Computed values

formula	space group	case	method	remark	result
ordered Zr0.375Hf0.125Ti0.5Si	Pmm2, orthorhombic	-	DFT (PBEsol)	doubtful: it includes the strain energy of another functional's geometry	ΔH_f -0.58 eV atom⁻¹
alpha-quartz SiO2	-	uniaxially strained by +1% along [1-100]	non-SCC DFTB (tight binding)	-	strain-induced change in total energy 0.243 meV/atom; applied uniaxial stress (σ > 0 for tension) 0.636 GPa
ordered Al0.75Ga0.25P0.25As0.75	Pmm2, orthorhombic	-	DFT (PBEsol)	-	volume per atom 22.2 A^3/atom
Hg5Se4Te	I-4m2	-	PET-OMat-S+D3(BJ) (machine-learned potential)	-	ΔH_f -0.14 eV atom⁻¹
Ba3Ti2ZrO9	Cmmm, orthorhombic	(001)-plane biaxial strain: -0.8%	revTPSS	-	CBM effective mass 0.63 m₀
rhombohedral Bi2Se3	R-3m	-0.8% biaxial strain in the (0001) plane	PBE+D3(BJ)	-	strain-induced change in total energy 0.968 meV/atom; avg. in-plane stress (+ = tension) -0.681 GPa
ScNi6AsP3	P-6	on the lattice of ScRh6AsP3	DFT (LDA)	-	density of states within about 0.4 eV of the Fermi energy 0.706 states/eV per atom
luzonite-type In0.25Ga0.75As	-	(001)-plane biaxial strain: -1.2%	DFT (PBEsol)	-	crystallographic density D_x 5.469 g/cm3; mean distance to the closest neighbouring atom 2.472 Å; shortest As nearest-neighbour distance 2.456 Å; distance from As to its farthest first-shell neighbor 2.582 Å; strain perpendicular to the (001) plane 1.142 %
ordered ReSe0.25Te1.75	P3m1, trigonal	at the lattice parameters of W4SeTe7	rev-vdW-DF2	-	total magnetic moment per atom 0.00 μ_B/atom
beta-ZrSi	-	-	DFT (r2SCAN)	-	density of states within about 0.2 eV of the Fermi energy 0.261 states/eV per atom
ordered Ge0.125Si0.875	Amm2, orthorhombic	at 6 gigapascals	GFN1-xTB (tight binding)	-	minimum optical phonon frequency ω_min at the Γ point (imaginary modes negative) 64.50 1/cm
HfSnSi2O8	I-4m2, tetragonal	+2% (110) biaxial strain, out-of-plane dimension fixed	DFT (PBEsol)	-	mean distance to the closest neighbouring atom 1.729 Å; shortest Hf nearest-neighbour distance 2.121 Å; distance from Hf to its farthest first-shell neighbor 2.273 Å
ordered Ba0.5Ca0.5MnO3	P4/mmm, tetragonal	-	CHGNet 0.3.0 (machine-learned potential)	not the ground state	G_VRH 23.84 GPa; Young's modulus E in the Hill approximation 66.54 GPa; elastic stiffness coefficient c11 187.1 GPa; elastic stiffness coefficient c12 47.93 GPa; elastic stiffness coefficient c13 79.10 GPa; elastic stiffness coefficient c33 168.6 GPa
NiCuAl	P3m1, trigonal	-	MS2	-	DOS at the Fermi level 0.481 states/eV per atom; average band velocity magnitude at E_F 5.381 10⁵ m/s
rock-salt LaS	-	-	DFT (r2SCAN)	-	density of states within about 0.4 eV of the Fermi energy 0.500 states/eV per atom
W2MoN3	P-6m2, hexagonal	-	MACE-MPA-0 (machine-learned potential)	-	minimum optical phonon frequency ω_min at the Γ point (imaginary modes negative) 111.9 1/cm